When rhombohedral germanium selenide (at 2 GPa) is calculated with PET-OMat-S (machine-learned potential), the relative enthalpy (rocksalt structure taken as zero) is -12.74 meV per atom. We ran PET-OMat-S (machine-learned potential) on SmO in P6_3/mmc (at 12 GPa) and found that its relative enthalpy (rocksalt structure taken as zero) is 245.7 meV per atom. We ran PW91 on zinc-blende tantalum carbide (at 3 GPa) (remark: doubtful: it includes the strain energy of another functional's geometry) and found that its relative enthalpy (rocksalt structure taken as zero) is 556.3 meV per atom. When LiF (lithium fluoride) in F-43m (at 6 GPa) is calculated with DFT (PBEsol), the relative enthalpy (rocksalt structure taken as zero) is 101.4 meV per atom.